Computed values

Compound, Symmetry, Theory, Remark, Hole conductivity effective mass (directional harmonic mean) [mₑ]
KLuTe4, P4/nbm, MGGAC, doubtful, 0.387